Calculated properties

Task: estimate the scalar-relativistic PBE0 result for an isolated Ne⁰–Rb⁰ atom pair (lowest electronic state found, relative to the separate atoms) (remark: not checked against measurements).
Answer: interaction energy at a separation of 0.5 Å 781.1 eV, interaction energy at a separation of 0.6 Å 459.5 eV, interaction energy at a separation of 0.7 Å 271.5 eV, interaction energy at a separation of 0.8 Å 163.2 eV, interaction energy at a separation of 0.9 Å 102.3 eV and interaction energy at a separation of 1 Å 67.35 eV

Q: What does r2SCAN+rVV10 give for the etch step SF6(g) → F (on 1 Zr) + F (on 2 Zr) + SF4 (on 1 Zr), where the SF4 is held only through its F, with no bond from its S to the surface (SF6 breaking its S-F bond) on bare monoclinic ZrO2(-111) (1.33 nm² cell) (remark: its electronic state is in doubt)?
A: The ΔE_ZPE for the barrier measured from the adsorbed state is -0.18 eV and the zero-point contribution to the energy of the transition state above the separated reactants is -0.16 eV.

Q: What does DFT (r2SCAN) give for N interstitial at the perfect screw dislocation in Si (Fd3̄m) (Burgers vector 1/2⟨110⟩, line along ⟨110⟩, core structure: glide set, reconstructed with a double period, one defect per 15.4 Å of line) (remark: this method missed its lab check)?
A: The defect–dislocation binding energy for q = 0, positive for attraction is 1.94 eV, the defect–dislocation binding energy for q = +1, positive for attraction is 1.79 eV and the defect–dislocation binding energy for q = -1, positive for attraction is 2.00 eV.

Q: What does DD-PBE0 give for low-density a-InGaZnO₄ (4.75 g/cm³) with interstitial O (at a site where it rests at charge 0 as a peroxide ion, with O bonded to In at 2.17 Å, In at 2.25 Å, and O bonded to Zn at 2.09 Å, In at 2.16 Å, Fermi level at the conduction band minimum, against ½O2) (remark: a learned potential made the glass; not checked against measurements, and a related check on crystals missed; a single hole may be bound too weakly; one site in one model; includes a lasting rearrangement of the glass)?
A: The ΔE_f (charge -1) is -0.56 eV.

Q: What does LAK on r2SCAN geometries give for an O atom (bonded to 1 In, 1 Ga and 1 Zn; 2.67 Å from the defect) at an O vacancy (charge +2; the missing O was bonded to 2 In, 1 Ga and 1 Zn; nearest metals In at 2.0 Å, Zn at 2.3 Å, Ga at 2.3 Å, In at 2.7 Å and In at 3.4 Å) in amorphous multicomponent oxide with In, Ga and Zn cations in a mole ratio of 4:2:3 (remark: such values missed their lab check; a learned potential made the glass; the structure isn't a minimum in HSE06)?
A: The ¹⁷O NMR quadrupolar coupling parameter C_Q is -3.93 MHz.

Task: estimate the HSE06-D3(BJ)//r2SCAN+rVV10 result for the ligand transfer O* + SF4 → O-SF3* + F*, which hands F to a top Al atom (originally bonded to 3 O) on clean a-Al₂O₃ (1.11 nm² cell) (remark: not checked against measurements; a ligand has nearly transferred in the adsorbed state; one patch of a glass that a learned potential made).
Answer: adsorption energy of the reactant in the initial state, negative when bound -1.08 eV

Q: What does DFT (PBEsol) give for a random distribution of interstitial carbon in Mo (Im3̄m) (12.0 per 100 lattice sites)?
A: The density ρ is 10.0 g/cm³ and the ΔV/V_0 vs. the defect-free crystal with equal site count (uncertainty ≥ 0.5 percentage points) is 6.3 %.

Q: What does r2SCAN ΔSCF on r2SCAN+rVV10 geometries give for a C atom (in C5H2F6O2; bonded to 2 C and O) of reacted hexafluoroacetylacetone (enol) (turned into C6H5F6O2 (with CH3 from the slab, on Si)) on amorphous SiO2 with 4.1 Si-CH3 per nm² (coverage 0.69 per nm²) (remark: its lab check passed, but had no case like this; one small patch, and a learned potential made the glass; other products may be lower)?
A: The C 1s core-level binding energy (CLBE, from the surface's pre-adsorption vacuum level, aligned to one measured peak) is 292.04 eV.

Q: What does optB88-vdW//rev-vdW-DF2 give for CH₃CH₂C adsorbed on the Ru (101̄1) facet (remark: the same calculation in rev-vdW-DF2 missed its lab check)?
A: The formation energy (reference species: CH₄(g), H₂(g)) is 1.03 eV.

Task: estimate the r2SCAN+rVV10 result for a slab model of the monoclinic HfO₂ (110) surface (P21/c, free-standing, 8 cation layers) (with 1 × (O added as a peroxide) on each face per 38 Å² cell) (remark: not checked against measurements).
Answer: interlayer relaxation between cation layers 1 and 2 relative to the bulk (numbered from the surface, averaged over both faces) -18.2 %, interlayer relaxation between cation layers 2 and 3 relative to the bulk (numbered from the surface, averaged over both faces) 7.2 %, interlayer relaxation between cation layers 3 and 4 relative to the bulk (numbered from the surface, averaged over both faces) -4.2 % and interlayer relaxation between cation layers 4 and 5 relative to the bulk (numbered from the surface, averaged over both faces) 2.4 %

Q: What does HSE06 on r2SCAN+rVV10 geometries give for a one-monolayer-thick SnS nanosheet adopting the SnS structure type (at -2% strain along the armchair axis with the other axis held, uniform polarization reversal at fixed lattice) (remark: not checked against measurements; not at this method's own saddle)?
A: The switching barrier E_b is 60.55 meV per 4-atom cell.

Task: estimate the ωB97M-V/SMD//B3LYP-D4 result for the second transition state in the aqueous cleavage of the Ge-Ge bond of GeH2(GeH3)-GeH3 (a cluster model of germanium) by OH⁻ (3 further explicit waters, etchant at 1 mol/L, direct path with no adduct; at this point: H transfer).
Answer: IAO atomic charge at the Ge centre 0.67 e and IAO atomic charge on the departing Ge atom -0.04 e

Task: estimate the hybrid DFT (HSE06) result for Ge substituting for Hf in Hf1 O4 Zr1 (P1̄) (an ordered alloy).
Answer: closest germanium–oxygen distance, charge state +2 1.80 Å, off-center displacement of Ge (charge state +2) 0.26 Å, closest germanium–oxygen distance, charge state 0 1.85 Å, off-center displacement of Ge (charge state 0) 0.22 Å, closest germanium–oxygen distance, charge state -2 1.94 Å and off-center displacement of Ge (charge state -2) 0.28 Å

Task: estimate the RPBE//rev-vdW-DF2 result for the surface reaction SiI* + H* → HI* + Si* on the Si-terminated tetragonal MoSi₂(112) surface (remark: the surface itself rearranges; only an estimate, as no saddle converged).
Answer: barrier height from the separately adsorbed reactants 1.40 eV

Task: estimate the harmonic transition-state theory on rev-vdW-DF2 result for the step H₂O* + Cl* → HCl* + OH* on Al₃Ti(110) with Al termination (remark: this method missed its lab check on barriers).
Answer: log10 of the site-normalized backward rate constant in s⁻¹ at unit coverages, 300 °C 10.5

Q: What does ωB97M-V/SMD//B3LYP-D4 with no outer waters give for aqueous [Ga(C7H3NO4)(H2O)3]⁺ (octahedral, singlet, ligand bound by 2 carboxyl O and 1 ring N; ligand, in any protonation state: dipicolinate)?
A: The HOMO eigenvalue is -10.423 eV, the LUMO energy (may be a diffuse state) is -0.214 eV, the solvation energy ΔE_solv in implicit solvent is -441.6 kJ mol⁻¹ and the dipole moment about the center of mass is 11.41 D.